Formula; Space group; System; Theory; Remark; ⁶⁷Zn Fermi contact parameter a [MHz]; Axial hyperfine parameter b(⁶⁷Zn) (where A∥ = a + 2b) [MHz]
wurtzite ZnO; P63mc; Cu on Zn's site next to Na on Zn's site, charge -1, spin 1/2, about Cs symmetry, nucleus: Zn with 4 O at 1.92 to 1.98 Å, 3.2 Å from the atom with the most spin, mean of 2 alike; r2SCAN on HSE06 geometries; the isotropic part lacks core polarization; -4.09; -0.56